Simulation summary

DFT (PBE) run on Li2ClBr (11-20) (P3m1), 12.0 Å film finished: ionization potential (IP) = 7.18 eV
DFT (PBEsol) run on YCN (C2/m), (010) surface, 7.4 Å film finished: ionization potential (IP) = 2.89 eV